{"compound": "BaInPdSi2", "space_group": "I4mm, tetragonal", "method": "r2SCAN meta-GGA", "Vzz(Ba) [×10²¹ V/m²]": 1.28, "electric field gradient asymmetry η at the barium nucleus": 0.00, "magnitude of e²qQ/h at the Ba site [MHz]": 7.29, "highest pure quadrupole resonance frequency of barium [MHz]": 3.64, "Vzz(In) [×10²¹ V/m²]": -7.44, "electric field gradient asymmetry η at the indium nucleus": 0.00}
{"compound": "KRbS4W", "space_group": "P21/m, monoclinic", "method": "r2SCAN+rVV10", "Vzz(Rb) [×10²¹ V/m²]": 1.04, "electric field gradient asymmetry η at the rubidium nucleus": 0.51, "magnitude of e²qQ/h at the Rb site [MHz]": 3.36, "highest pure quadrupole resonance frequency of rubidium [MHz]": 1.75, "Vzz(K) [×10²¹ V/m²]": -1.32, "electric field gradient asymmetry η at the potassium nucleus": 0.96}
{"compound": "Cs2CuI6Y", "space_group": "C2/m, monoclinic", "method": "r2SCAN+rVV10", "Vzz(Cs) [×10²¹ V/m²]": -1.95, "electric field gradient asymmetry η at the cesium nucleus": 0.89, "magnitude of e²qQ/h at the Cs site [MHz]": 0.162, "highest pure quadrupole resonance frequency of cesium [MHz]": 0.032, "Vzz(Y) [×10²¹ V/m²]": 3.40, "electric field gradient asymmetry η at the yttrium nucleus": 0.35}
{"compound": "Ag2BiGaS4", "space_group": "Pmn21, orthorhombic", "method": "r2SCAN meta-GGA", "Vzz(Ag) [×10²¹ V/m²]": 3.71, "electric field gradient asymmetry η at the silver nucleus": 0.91, "Vzz(Bi) [×10²¹ V/m²]": -13.5, "electric field gradient asymmetry η at the bismuth nucleus": 0.11, "magnitude of e²qQ/h at the Bi site [MHz]": 137, "highest pure quadrupole resonance frequency of bismuth [MHz]": 22.9}
{"compound": "AgCIrSc2", "space_group": "P4/mmm, tetragonal", "method": "r2SCAN meta-GGA", "Vzz(C) [×10²¹ V/m²]": -2.75, "electric field gradient asymmetry η at the carbon nucleus": 0.00}
{"compound": "GeRbS3Tl", "space_group": "C2/m, monoclinic", "method": "r2SCAN+rVV10", "Vzz(Ge) [×10²¹ V/m²]": 7.22, "electric field gradient asymmetry η at the germanium nucleus": 0.91, "magnitude of e²qQ/h at the Ge site [MHz]": 34.2, "highest pure quadrupole resonance frequency of germanium [MHz]": 5.30}
{"compound": "C2UY", "space_group": "R-3m, rhombohedral", "method": "r2SCAN meta-GGA", "Vzz(Y) [×10²¹ V/m²]": -4.44, "electric field gradient asymmetry η at the yttrium nucleus": 0.01, "Vzz(C) [×10²¹ V/m²]": 0.57, "electric field gradient asymmetry η at the carbon nucleus": 0.03}
{"compound": "Li2Te3Th", "space_group": "C2/m, monoclinic", "method": "r2SCAN+rVV10", "Vzz(Th) [×10²¹ V/m²]": 2.31, "electric field gradient asymmetry η at the thorium nucleus": 0.22, "magnitude of e²qQ/h at the Th site [MHz]": 173, "highest pure quadrupole resonance frequency of thorium [MHz]": 51.5}